## bare Cu(100), intact adsorbed NO, coverage 0.99 per nm²
r2SCAN on r2SCAN+rVV10 geometries results
work function with the adsorbate: 4.90 eV

## bare Pt(111), intact adsorbed SiMe3Cl, coverage 0.94 per nm²
r2SCAN on r2SCAN+rVV10 geometries results
remark: at best metastable, as a reacted form is lower
work function with the adsorbate: 4.62 eV